| crystal | system | functional | remark | result |
|---|---|---|---|---|
| gaseous FeCpH(CO)2⁺ | doublet, cation of: dicarbonyl(cyclopentadienyl)hydridoiron | ωB97X-D3(BJ) | - | charge on the Fe atom from Hirshfeld population analysis (HPA) 0.15 e; Cp ligand charge (Hirshfeld) 0.46 e; charge from Hirshfeld population analysis on the lone H bound to the central Fe 0.02 e; net Hirshfeld charge of each carbonyl (CO) ligand 0.18 e; Hirshfeld spin population on the Fe atom 0.94; sum of Hirshfeld atomic spin populations over the Cp ligand 0.02 |
| gaseous FeBr2(CO)4⁺ | doublet, cation of: dibromotetracarbonyliron | ωB97X-D3(BJ) | - | charge on the Fe atom from Hirshfeld population analysis (HPA) 0.03 e; Hirshfeld (stockholder) charge of each Br atom 0.10 e; lowest carbonyl ligand Hirshfeld charge q(CO) 0.19 e; highest Hirshfeld charge on any carbonyl ligand 0.20 e; Hirshfeld spin population on the Fe atom 0.01; Hirshfeld spin density on each bromine atom 0.49 |
| gaseous FeCpCl(CO) | name: carbonylchloro(cyclopentadienyl)iron | ωB97X-D3(BJ) | a ground state's spin is unsure | charge on the Fe atom from Hirshfeld population analysis (HPA) 0.17 e; Cp ligand charge (Hirshfeld) 0.08 e; charge on the Cl atom from Hirshfeld population analysis (HPA) -0.32 e; net Hirshfeld charge on coordinated CO 0.08 e; Hirshfeld spin population on the Fe atom 1.91; sum of Hirshfeld atomic spin populations over the Cp ligand 0.05 |
| gaseous Fe(CO)4 | name: tetracarbonyliron | ωB97X-D3(BJ) | a ground state's spin is unsure | charge on the Fe atom from Hirshfeld population analysis (HPA) 0.01 e; lowest carbonyl ligand Hirshfeld charge q(CO) -0.02 e; highest Hirshfeld charge on any carbonyl ligand 0.02 e; Hirshfeld spin population on the Fe atom 1.68; min. Hirshfeld spin on one CO ligand 0.01; highest integrated spin density on one carbonyl ligand (Hirshfeld partitioning) 0.14 |